Calculated properties

Task: estimate the PET-MAD-S 1.6+D3(BJ) (machine-learned potential) result for a 2D form of Hf₆Se₁₀TeS.
Answer: alloy formation energy referenced to the corresponding Hf₃Se₅Te and Hf₃Se₅S sheets -0.704 meV/atom